Simulation summary

Al2SbAs in P-4m2, point defect Ti_Al, an ordered alloy
functional: HSE06
remark: this method missed its lab check on levels
zero phonon line (electron capture at charge +1): 1.10 eV
relaxation energy (electron capture at charge +1): 0.14 eV
mean phonon energy (electron capture at charge +1): 33 meV
lower bound on the Huang Rhys factor (electron capture at charge +1): 4.3
classical barrier to nonradiative capture (electron capture at charge +1): 1.59 eV
emission peak if radiative (electron capture at charge +1): 0.95 eV

wurtzite beryllia in P63mc, point defect C_i
functional: DD-RSH-CAM
remark: a lower state may be missing; this method missed its lab check on levels
zero phonon line (electron capture at charge +1): 6.22 eV
relaxation energy (electron capture at charge +1): 1.55 eV
mean phonon energy (electron capture at charge +1): 157 meV
lower bound on the Huang Rhys factor (electron capture at charge +1): 9.9
classical barrier to nonradiative capture (electron capture at charge +1): 3.53 eV
emission peak if radiative (electron capture at charge +1): 4.68 eV